DFT results

DFT (r2SCAN) gives the (111) surface of Nb3P (Pm-3n) a work function of 3.66 eV.